Calculated properties

| Formula | System | Theory | Remark | Result |
|---|---|---|---|---|
| amorphous oxide of In and Ga in the atomic ratio 2:1 | O atom (bonded to 4 In; 3.95 Å from the defect) at an O vacancy (charge +2; the missing O was bonded to 4 In; nearest metals In at 2.3 Å, In at 2.3 Å, In at 2.5 Å, In at 2.7 Å and Ga at 3.8 Å) | HSE06 on r2SCAN geometries | such values missed their lab check; a learned potential made the glass | ¹⁷O quadrupole coupling C_Q (eQV_zz/h) -2.56 MHz |
| amorphous Ga-Zn oxide (Ga:Zn = 2:1) | O atom (bonded to 1 Ga and 3 Zn; 3.50 Å from the defect) at interstitial H (charge -1; as a hydroxyl; nearest metals Ga at 2.4 Å, Ga at 2.6 Å, Ga at 2.8 Å, Ga at 2.9 Å and Ga at 3.1 Å) | r²SCAN | such values missed their lab check; a learned potential made the glass; metals trap two of the electrons | ¹⁷O quadrupole coupling C_Q (eQV_zz/h) -3.45 MHz; quadrupolar asymmetry parameter η_Q 0.47 |
| amorphous In-Ga-Zn oxide (In:Ga:Zn = 2:3:1) | O atom (bonded to 3 In and 1 Zn at 2.03 to 2.34 Å), defect-free, quenched sample 7 | r²SCAN | such values missed their lab check; a learned potential made the glass | ¹⁷O quadrupole coupling C_Q (eQV_zz/h) 3.18 MHz; quadrupolar asymmetry parameter η_Q 0.39 |
| amorphous In-Ga oxide (In:Ga = 1:5) | O atom (bonded to 1 In and 2 Ga at 1.85 to 2.16 Å), defect-free, quenched sample 4 | r²SCAN | such values missed their lab check; a learned potential made the glass | ¹⁷O quadrupole coupling C_Q (eQV_zz/h) 5.90 MHz; quadrupolar asymmetry parameter η_Q 0.12 |
| amorphous oxide of In and Ga in the atomic ratio 1:2 | O atom (bonded to 2 In and 2 Ga; 3.28 Å from the defect) at interstitial H (charge +1; as a hydroxyl; nearest metals Ga at 2.5 Å, In at 2.6 Å, Ga at 2.7 Å, Ga at 2.8 Å and In at 3.2 Å) | LAK on r2SCAN geometries | such values missed their lab check; a learned potential made the glass | ¹⁷O quadrupole coupling C_Q (eQV_zz/h) 3.04 MHz |